Simulation summary

elpasolite (K<sub>2</sub>NaAlF<sub>6</sub>), neutral K vacancy (VK), 40-atom cell | LAK | net spin moment of the cell 0.992 μB | largest spin moment on one atom 0.041 μB